Calculated properties

r2SCAN+D3(BJ)+SOC predicts that a neutral vacant Ta site (next to 4 Mo, 4 Ta and 6 W) in MoW2Ta3 in Pm, #6 (supercell of 36 atoms) has a density of states within about 0.4 eV of the Fermi energy of 0.748 states/eV per atom.

DFT-HSE06 gives Au on the Cu site (4-fold site) in Cu3MgCa2As4 in P-4m2, #115 (1 of 12 replaced) a density of states within about 0.4 eV of the Fermi energy of 0.090 states/eV per atom.

r2SCAN+rVV10 gives a free-standing 2D crystal of RhPCl2 in P3m1, #156 (2-layer-thick film) (remark: doubtful) an IP of 7.41 eV.

DFT (LDA) predicts that Se on the P site in In3NP2 in Imm2, #44 (1 of 10 replaced) (remark: doubtful: it includes the strain energy of another functional's geometry) has a ΔE_sub of -0.31 eV.

AM05 gives a neutral V vacancy in VCr3 in P4/mmm (32-atom cell, V-rich) (remark: doubtful: it includes the strain energy of another functional's geometry) a formation energy E_f of 4.29 eV.

rev-vdW-DF2 gives a (010)-oriented Ga4ZrSc surface in Imm2, #44 (9.8 Å thick film) (remark: doubtful: it includes the strain energy of another functional's geometry) a surface energy σ of 1.69 J m⁻².

DFT-HSE06 predicts that a (100)-oriented SnNbTa surface in I4mm, #107 (8.8 Å thick film) has a density of states within about 0.2 eV of the Fermi energy of 0.509 states/eV per atom.

MS1 predicts that a (110)-oriented ZnCu2Zr surface in Fm-3m, #225 (4.3 Å thick film) (remark: doubtful) has a density of states within about 0.2 eV of the Fermi energy of 0.589 states/eV per atom.